HSE12s run on Ca5 Ga3 (#69), barium replacing calcium (Ba(Ca)) (4-fold site), 1/20 substitution finished: electronic DOS in a window of about ±0.4 eV centered on the Fermi energy = 0.586 states/eV per atom
r2SCAN run on C6 Ge3 Si5 (#8), neutral silicon vacancy (V(Si)) (site 4 of 5), 42 atoms/cell finished: electronic DOS in a window of about ±0.4 eV centered on the Fermi energy = 0.086 states/eV per atom
rMS-RPBEl run on Pd4 Pt5 (#71) finished: electronic DOS in a window of about ±0.2 eV centered on the Fermi energy = 1.900 states/eV per atom
PBEsol run on TiRuRhIn (F-43m), (110) surface, 4.4 Å film finished: surface formation energy = 1.89 J m⁻²
PBEsol run on Ba3VO6 (Cmc21) finished: maximum spin magnetic moment on a single atom = 0.493 μB
PBEsol run on Hg1 Mg1 Se4 Zn2 (#121), silver replacing zinc (Ag(Zn)), 1/8 substitution finished: calculated largest spacing between adjacent energy levels near the Fermi level = 0.709 eV, calculated occupied-unoccupied gap = 0.000 eV
r2SCAN run on GaAl3As4 (Cm), B substituting for Ga (site 1 of 2), 1 in 4 finished: ΔE_sub = 1.90 eV
r²SCAN+rVV10 run on O7 Ti2 V2(010) slab (#2), film 5.0 angstroms in thickness finished: E_vac − E_CBM = 4.11 eV
HSE06 run on Ti2Rh9Cu (P4/mmm), neutral Cu vacancy, 48-atom cell finished: electronic DOS in a window of about ±0.4 eV centered on the Fermi energy = 0.581 states/eV per atom
r²SCAN+D3(BJ)-ATM run on C1 Si1 V3 (#63), phosphorus replacing carbon (P(C)), 1/6 substitution finished: electronic DOS in a window of about ±0.4 eV centered on the Fermi energy = 0.617 states/eV per atom
HSE06 run on N1 Sc2 Ti1 Zn1 (#123), neutral nitrogen self-interstitial (N(i)), 30 atoms/cell finished: electronic DOS in a window of about ±0.4 eV centered on the Fermi energy = 0.324 states/eV per atom
BEEF-vdW run on Rb2Mo3As3 (P-6m2), K at the Rb position (site 1 of 2), 1/8 substitution finished: ΔE_sub = 0.09 eV
r²SCAN+SOC run on Ga1 Rh7 (#225), tin replacing gallium (Sn(Ga)), 1/4 substitution finished: ΔE_sub = 0.37 eV
HSE06+D3(BJ) run on Mo4 S4 Se6 W1 (#8), 2D sheet, 2L finished: calculated band gap = 1.67 eV
PBEsol+D3(BJ) run on As1 In2 P1 (#123) (remark: doubtful: it includes the strain energy of another functional's geometry) finished: formation energy = -0.04 eV per atom
r2SCAN run on Cl4 Hg1 In2 Pb1(010) slab (#12), film 6.5 angstroms in thickness finished: E_vac − E_CBM = 3.55 eV